Formula & Space group & Case & Functional & Result \\
\hline
Li4NiSn4O12 & P21 & (001) surface & r2SCAN & adsorption energy of H on an anion -2.13 eV \\
Cu$_{2}$InBS$_{4}$ & I$\bar{4}$ & - & HSE06 & formation energy -0.53 eV per atom \\
Pd$_{9}$Zn$_{9}$Si$_{2}$ & P2$_{1}$/c & - & r2SCAN & volume 14.5 Å³ per atom \\
ScSiTe3 & R-3 & - & HSE06+D3 & calculated least direct gap 1.60 eV; calculated band gap with spin-orbit coupling 0.83 eV; density 5.36 g/cm³; energy above competing phases -52 meV/atom \\
Ta$_{9}$Sn$_{2}$C$_{6}$ & P$\bar{3}$1m & - & r2SCAN & formation energy -0.42 eV per atom \\
MnNiSi & Pnma & double counting: fixed, kelvin: 600 & r2SCAN+DMFT at 600 K with a fixed double counting, paramagnetic & paramagnet's gap by DMFT 0.0 eV; paramagnet's largest lasting local moment along one axis by DMFT 2.42 μB; largest instantaneous local moment along one axis by DMFT 2.88 μB \\
LuCuSe2 & C2/m & - & HSE06 & calculated band gap 2.04 eV \\
Rb$_{7}$LiHf$_{22}$Te$_{48}$ & P1 & - & HSE06 & calculated least direct gap 0.56 eV \\
MgSc$_{2}$O$_{4}$ & Fd$\bar{3}$m & - & r2SCAN & electronic permittivity by r2SCAN 3.71 \\
CsSeH & P2$_{1}$/m & - & HSE06 & calculated least direct gap 3.66 eV; calculated band gap with spin-orbit coupling 3.53 eV; density 3.34 g/cm³; energy above competing phases -80 meV/atom \\
ZnAl$_{2}$Te$_{4}$ & I$\bar{4}$ & - & HSE06 & formation energy -0.61 eV per atom \\
In$_{2}$GaAlP$_{4}$ & P$\bar{4}$2c & - & r2SCAN & electronic permittivity by r2SCAN 8.94 \\
NaTaNb$_{12}$O$_{33}$ & Pmmm & - & r2SCAN & volume 15.3 Å³ per atom \\
Sm$_{2}$Ge$_{2}$O$_{7}$ & Fd$\bar{3}$m & neutral oxygen vacancy (VO), O-rich & r2SCAN & formation energy 5.44 eV \\
Mg$_{32}$TeSe$_{25}$S$_{6}$(01$\bar{1}$2) slab & R3m & - & r2SCAN & surface energy 0.63 J/m² \\
CsRbSe$_{2}$(0 1 0) slab & Pmc2$_{1}$ & - & r2SCAN+rVV10 & semilocal ionisation energy 2.56 eV; semilocal electron affinity 1.03 eV \\
NaLaTi2O6 & C2/m & - & r2SCAN & formation energy -3.34 eV per atom \\
Rb$_{2}$SrSb$_{4}$O$_{12}$ & R$\bar{3}$ & - & r2SCAN+rVV10 & volume 15.3 Å³ per atom \\
B$_{7}$C$_{2}$N$_{7}$ & Cm & - & HSE06 & calculated least direct gap 3.19 eV \\
NaAg$_{2}$Mg$_{2}$Ga$_{3}$S$_{8}$ & P2 & - & the study of doping limits (r2SCAN, against HSE06's band edges) & p-type doping limit above the valence-band top 0.80 eV; n-type doping limit below the conduction-band bottom 1.15 eV; lower doping limit 0.80 eV \\
Ti$_{7}$CuAl$_{4}$(3 1 1) slab & Pm & - & r2SCAN & surface energy 1.80 J/m² \\
HfGaGe(0 1 0) slab & Cmcm & - & PET-MAD & adsorption energy of whole H2 by a learned potential, which relaxed the structures -0.27 eV \\
perovskite CdHfO$_{3}$ & - & - & r2SCAN+U, scaled to measurement & energy of Mn²⁺'s emission from r2SCAN+U 1.96 eV \\
Li$_{4}$Mn$_{2}$TiSnO$_{8}$ & P4$_{1}$22 & ion: Li, by: vacancy, directions: 3 & a search for hops corrected in HSE06 (with a learned potential, which alone relaxed some or all structures) & migration barrier for Li by vacancies in all three directions, by HSE06 0.26 eV \\